DFT results

crystal	case	method	remark	result
gallium zinc oxide (amorphous, 1 Ga per 1 Zn)	O atom (bonded to 1 Ga and 2 Zn; to 1 Ga and 3 Zn without the defect; 2.71 Å from the defect) at an O vacancy (charge +2; the missing O was bonded to 2 Ga and 1 Zn; nearest metals Zn at 2.1 Å, Ga at 2.1 Å, Ga at 2.5 Å, Ga at 3.1 Å and Ga at 3.7 Å)	DFT-r2SCAN	such values missed their lab check; a learned potential made the glass; includes a lasting rearrangement of the glass	¹⁷O quadrupole coupling constant (C_Q) 4.60 MHz; quadrupolar asymmetry 0.86
amorphous InGaZnO_x (In/Ga/Zn molar ratio 5/1/3)	O atom (bonded to 1 In and 3 Zn at 1.90 to 2.19 Å), defect-free quenched configuration #6	LAK on r2SCAN geometries	such values missed their lab check; a learned potential made the glass	¹⁷O quadrupole coupling constant (C_Q) 0.68 MHz
amorphous InGaZnO_x (In/Ga/Zn molar ratio 5/1/6)	O atom (bonded to 1 In and 2 Zn; to 1 In and 3 Zn without the defect; 2.69 Å from the defect) at an O vacancy holding one H (charge +1; as H on metal; the missing O was bonded to 2 In and 1 Ga; nearest metals Ga at 1.8 Å, In at 2.5 Å, In at 2.5 Å, Zn at 3.2 Å and In at 3.6 Å)	LAK on r2SCAN geometries	such values missed their lab check; a learned potential made the glass	¹⁷O quadrupole coupling constant (C_Q) 4.23 MHz
indium gallium oxide (amorphous, 1 In per 1 Ga)	O atom (bonded to 1 In and 2 Ga; 3.66 Å from the defect) at interstitial H (charge -1; as H on metal; nearest metals Ga at 1.7 Å, In at 1.9 Å, Ga at 2.9 Å, Ga at 3.0 Å and In at 3.5 Å)	DFT-r2SCAN	such values missed their lab check; a learned potential made the glass; usually not the lowest form at this charge	¹⁷O quadrupole coupling constant (C_Q) 5.07 MHz; quadrupolar asymmetry 0.29
amorphous In-Ga oxide (In:Ga = 1:5)	O atom (bonded to 1 In and 2 Ga; 3.64 Å from the defect) at interstitial H (charge -1; as a hydroxyl; nearest metals Ga at 2.4 Å, In at 2.6 Å, Ga at 2.6 Å, Ga at 2.9 Å and In at 3.2 Å)	HSE06 on r2SCAN geometries	such values missed their lab check; a learned potential made the glass; metals trap two of the electrons, and in HSE06 such forms are almost never as stable as charge +1; includes a lasting rearrangement of the glass	¹⁷O quadrupole coupling constant (C_Q) 5.80 MHz
gallium zinc oxide (amorphous, 1 Ga per 2 Zn)	O atom (bonded to 1 Ga and 3 Zn; 3.35 Å from the defect) at interstitial H (charge -1; as H on metal; nearest metals Zn at 1.6 Å, Zn at 1.7 Å, Zn at 2.0 Å, Zn at 2.7 Å and Zn at 3.4 Å)	LAK on r2SCAN geometries	such values missed their lab check; a learned potential made the glass; usually not the lowest form at this charge	¹⁷O quadrupole coupling constant (C_Q) 3.85 MHz
indium zinc oxide (amorphous, 5 In per 1 Zn)	O atom (bonded to 4 In at 2.18 to 2.31 Å), defect-free quenched configuration #6	r2SCAN with semicore states	such values missed their lab check; a learned potential made the glass	¹⁷O quadrupole coupling constant (C_Q) 1.80 MHz
indium zinc oxide (amorphous, 1 In per 2 Zn)	O atom (bonded to 2 In and 2 Zn; 3.27 Å from the defect) at an O vacancy (charge 0; the missing O was bonded to 4 Zn; nearest metals Zn at 1.6 Å, Zn at 1.7 Å, Zn at 1.8 Å, Zn at 2.4 Å and Zn at 3.4 Å)	LAK on r2SCAN geometries	such values missed their lab check; a learned potential made the glass	¹⁷O quadrupole coupling constant (C_Q) 1.72 MHz
amorphous InGaZnO_x (In/Ga/Zn molar ratio 1/3/2)	O atom (bonded to 2 Ga and 1 Zn; 2.81 Å from the defect) at an O vacancy holding two H (charge +2; as one H on metal and a hydroxyl; the missing O was bonded to 1 Ga and 3 Zn; nearest metals Zn at 1.8 Å, Zn at 1.9 Å, Ga at 2.2 Å, Zn at 2.9 Å and Ga at 3.3 Å)	LAK on r2SCAN geometries	such values missed their lab check; a learned potential made the glass	¹⁷O quadrupole coupling constant (C_Q) 5.30 MHz
amorphous InGaZnO_x (In/Ga/Zn molar ratio 1/4/1)	O atom (bonded to 1 In, 1 Ga and 1 Zn; 3.19 Å from the defect) at an O vacancy holding two H (charge +2; as one H on metal and a hydroxyl; the missing O was bonded to 1 In, 1 Ga and 2 Zn; nearest metals Zn at 1.9 Å, Zn at 2.0 Å, Ga at 2.2 Å, In at 2.4 Å and Ga at 3.5 Å)	DFT-r2SCAN	such values missed their lab check; a learned potential made the glass; the structure isn't a minimum in HSE06	¹⁷O quadrupole coupling constant (C_Q) 5.86 MHz; quadrupolar asymmetry 0.42
gallium zinc oxide (amorphous, 2 Ga per 1 Zn)	O atom (bonded to 1 Ga and 2 Zn; 3.60 Å from the defect) at an O vacancy (charge +2; the missing O was bonded to 2 Ga and 1 Zn; nearest metals Zn at 2.2 Å, Ga at 2.9 Å, Ga at 3.4 Å, Ga at 3.4 Å and Zn at 3.4 Å)	HSE06 on r2SCAN geometries	such values missed their lab check; a learned potential made the glass; includes a lasting rearrangement of the glass; the sign means little, as η is near 1	¹⁷O quadrupole coupling constant (C_Q) 4.98 MHz
amorphous form of In2O3	O atom (bonded to 4 In; 2.78 Å from the defect) at an O vacancy holding one H (charge +1; as H on metal; the missing O was bonded to 4 In; nearest metals In at 2.3 Å, In at 2.4 Å, In at 2.5 Å, In at 2.5 Å and In at 3.0 Å)	DFT-r2SCAN	such values missed their lab check; a learned potential made the glass	¹⁷O quadrupole coupling constant (C_Q) 2.10 MHz; quadrupolar asymmetry 0.33